optB88-vdW//rev-vdW-DF2 gives the reaction SiH2I2* → SiH2I* + I* on Ru/Si-terminated CsCl-type RuSi(110) precovered with 7.2 Cl per nm² (0.97 nm² cell) (remark: the same calculation in rev-vdW-DF2 missed its lab check on clean surfaces' barriers; the layer rearranges into a higher form than its reference, and a lower one may exist; the surface itself rearranges; only an estimate, as no saddle converged) a reverse activation energy relative to the separately adsorbed products of 0.85 eV.